Computed values

Compound  Symmetry  System  Functional  Remark  Result  experiment
tetragonal Pt-Ni-Al compound PtNiAl2  I-4m2  -  MS-PBEl  -  energy of formation -0.84 eV/atom  -
rock-salt CdS  -  +3% uniaxial deformation along [001]  r²SCAN  -  calculated smallest direct gap 2.173 eV  unstrained CdS (wurtzite, P63mc): band gap = 2.42 eV (at Γ)
hexagonal TlGaSSe  P6_3mc  (0001) plane strained biaxially by +1.2%  r2SCAN+D3(BJ)  -  energy relative to the unstrained cell 2.100 meV/atom; mean in-plane stress, positive in tension 1.056 GPa  -
trigonal cesium tin thallium chloride (CsSnTlCl6)  P312  -  PBEsol  -  mean electronic relative permittivity 3.207; long-wavelength refractive index (mean over directions) 1.791; lowest optical phonon at the zone centre (negative if imaginary) -27.97 cm⁻¹  -
cubic calcium gold arsenide (Ca2AuAs)  Fm-3m  -  HSE06  without LO-TO splitting  top optical phonon 192 cm-1  -
orthorhombic WSi3C4  Amm2  (001) plane strained biaxially by -4.5%  HSE06  -  calculated band gap 0.00 eV  -
orthorhombic Cs2HgClBr3  Immm  (100) plane strained biaxially by -1%  r²SCAN  -  energy relative to the unstrained cell 0.812 meV/atom; mean in-plane stress, positive in tension -0.343 GPa  -
orthorhombic In2AlAs2Bi  Imm2  -  LDA  -  volume 28.9 Å³/atom  -
monoclinic magnesium tungsten selenide (MgWSe4)  C2/c  -  LDA  doubtful: it includes the strain energy of another functional's geometry  energy of formation -0.42 eV/atom  -
orthorhombic vanadium cobalt silicide (V2CoSi2)  Immm  -  r²SCAN  -  lowest optical phonon at the zone centre (negative if imaginary) 100.3 cm⁻¹  -
hexagonal In3BO3  P6_3/m  -  MACE-MPA-0+D3(BJ) (machine-learned potential)  doubtful: it relaxed to a cell whose proportions differ from the given one's by over 8%  lowest optical phonon at the zone centre (negative if imaginary) -29.03 cm⁻¹  -
cubic Kr  Pm-3n  -  HSE06+D3  without LO-TO splitting  top optical phonon 53 cm-1  -